DFT results

With DFT (PBEsol), we obtain for NbMo2 (space group Cmme, no. 67) a D(E) averaged from about 0.2 eV below to about 0.2 eV above E_F of 0.584 states/eV per atom, a modulus of rigidity (Hill average) of 98.70 GPa, an E_Hill of 260.9 GPa, a ħω_p (directional average) of 7.164 eV, a direction-averaged ρλ of 7.492 10⁻¹⁶ Ω m² and a Poisson's ratio ν_H in the Hill approximation of 0.322.
Calculations on In2AgSn2 (space group P-3m1, no. 164) with HSE06 hybrid DFT yield a D(E) averaged from about 0.2 eV below to about 0.2 eV above E_F of 0.304 states/eV per atom.
Calculations on Ba2SrRuO6 (space group I4/m) (-0.5% biaxial strain in the (001) plane) with vdW-DF2 (remark: not the ground state) yield a D(E) averaged from about 0.2 eV below to about 0.2 eV above E_F of 0.509 states/eV per atom, a spin polarisation in the vicinity of the Fermi level of 94.93 % and a largest local magnetic moment (spin contribution) of 1.204 Bohr magnetons.
Calculations on YV2Ga2 (space group I4/mmm, no. 139) (at 5 GPa) with r2SCAN meta-GGA yield a D(E) averaged from about 0.2 eV below to about 0.2 eV above E_F of 0.874 states/eV per atom.
Calculations on VMoSi3Ge (space group Cm, no. 8) with DFT-LDA yield a D(E) averaged from about 0.2 eV below to about 0.2 eV above E_F of 0.347 states/eV per atom.
Calculations on BaAgIn2 (space group R3m, no. 160) with DFT (PBEsol) yield a D(E) averaged from about 0.2 eV below to about 0.2 eV above E_F of 0.504 states/eV per atom, an average electron speed at the Fermi level of 5.617 10⁵ m/s, a modulus of rigidity (Hill average) of 17.89 GPa, an E_Hill of 46.78 GPa, an elastic constant C11 of 76.41 GPa and an elastic constant C12 of 38.41 GPa.
Calculations on Ru2Al3 (space group I4/mmm, no. 139) (-1% [100] uniaxial strain) with DFT-LDA yield a D(E) averaged from about 0.2 eV below to about 0.2 eV above E_F of 0.281 states/eV per atom, an elastic strain energy of 1.228 meV/atom and a uniaxial stress (tension positive) of -2.868 GPa.
With HSE06 hybrid DFT, we obtain for SrZn2GaSi (space group I4mm, no. 107) (uniaxially strained by +2.4% along [100], zero transverse strain) a D(E) averaged from about 0.2 eV below to about 0.2 eV above E_F of 0.208 states/eV per atom, an elastic strain energy of 4.287 meV/atom and a uniaxial stress (tension positive) of 2.762 GPa.
Calculations on 1T-TaS2 (+3.6% [11-20] uniaxial strain) with HSE06+D3(BJ) yield a D(E) averaged from about 0.2 eV below to about 0.2 eV above E_F of 0.443 states/eV per atom, an average electron speed at the Fermi level of 6.098 10⁵ m/s, an elastic strain energy of 13.22 meV/atom and a uniaxial stress (tension positive) of 6.117 GPa.
Calculations on NiZnAl (space group P4_2/mmc, no. 131) with r2SCAN meta-GGA yield a D(E) averaged from about 0.2 eV below to about 0.2 eV above E_F of 0.353 states/eV per atom, a ħω_p (directional average) of 6.426 eV, a Drude ħω_p (ab-plane component) of 6.954 eV, a c-axis unscreened plasma energy of 5.210 eV, a direction-averaged ρλ of 10.30 10⁻¹⁶ Ω m² and an in-plane ρ_0 × λ (⊥ c) of 9.206 10⁻¹⁶ Ω m².
With HSEsol, we obtain for ordered Mo0.25W0.75 (space group Immm, no. 71) (biaxially strained by -2% in the (010) plane) a D(E) averaged from about 0.2 eV below to about 0.2 eV above E_F of 0.349 states/eV per atom, an average electron speed at the Fermi level of 8.950 10⁵ m/s, an elastic strain energy of 24.37 meV/atom and a ⟨σ_∥⟩ (tension positive) of -13.23 GPa.
Calculations on NiAgCu2 (space group I-4m2, no. 119) with HSE06 hybrid DFT yield a D(E) averaged from about 0.2 eV below to about 0.2 eV above E_F of 0.311 states/eV per atom and an average electron speed at the Fermi level of 8.821 10⁵ m/s.